[SCAN+rVV10] Ru₅Ir(10-10) slab [P-62m], 12.1 Å thick: work function Φ = 4.50 eV